According to r2SCAN, NaMn2Ge2 (I4/mmm, tetragonal) has a net spin moment of 0.00 μ_B/atom. According to HSE06, CuGa3As2Te2 (C2, monoclinic) has a computed direct gap Eg^dir of 0.99 eV.